In experiments on undoped Ba5Nb4O15 (layered perovskite, P-3m1), the band gap is 3.85 eV. Calculations on a cadmium substitutional on niobium (3-fold site) in hexagonal perovskite Ba5Nb4O15 (substitution level 1/4) with revM06 (remark: doubtful: the moment doesn't fit the electron count, so bands are partly filled on this k-mesh) yield a theoretical widest gap in the density of states around EF of 2.641 eV, a theoretical HOMO-LUMO gap of 0.000 eV, a total spin magnetic moment of the cell of 1.222 μ_B and a largest local magnetic moment (spin contribution) of 0.380 μ_B. Calculations on a tin substitutional on gallium in Mg-Ga compound Mg8Ga [I4/mmm] (substitution level 1/8) with MACE-MPA-0 (machine-learned potential) yield an energy of substitution of -0.13 eV.